crystal; symmetry; system; functional; frequency below which heat is carried (50%) [cm-1]; frequency below which heat is carried (90%) [cm-1]
Ba2CaCuCr2F14; C2/c; at 300 K; r2SCAN+U; 42; 183
Ti3Al; P63/mmc; at 600 K; r²SCAN; 126; 234
orthorhombic CaTiN2; Pmmn, no. 59; at T = 300 K; r²SCAN; 114; 489
tetragonal K2NiO2; I4/mmm, no. 139; at T = 300 K; r2SCAN+U; 66; 123
monoclinic SbP5; Cm, no. 8; at T = 600 K; r2SCAN+rVV10; 78; 200
defect chalcopyrite CdAl2Te4; I-4; at 600 K; r2SCAN+rVV10; 28; 67
Mn2TiO6; P-31m; at 600 K; r2SCAN+U; 121; 332
MoRu3; P-6m2; at 300 K; r²SCAN; 140; 192
DyBi2O4Cl; P4/mmm; at 600 K; r²SCAN; 60; 328
tetragonal TiPt8; I4/mmm, no. 139; at T = 600 K; r²SCAN; 66; 128
trigonal AgWSbO6; P-31c, no. 163; at T = 300 K; r²SCAN; 56; 245
MnAlCrO4 spinel; Imma, no. 74; at T = 300 K; r2SCAN+U; 94; 262
orthorhombic Ca4N2S; Cmcm, no. 63; at T = 300 K; r²SCAN; 84; 218
triclinic Ca2Mn(PO4)2·2H2O; P-1, no. 2; at T = 600 K; r2SCAN+U; 76; 236
tetragonal NaZnP; P4/nmm, no. 129; at T = 300 K; r²SCAN; 62; 147
orthorhombic YMoN3; Pmc2_1, no. 26; at T = 300 K; r²SCAN; 78; 245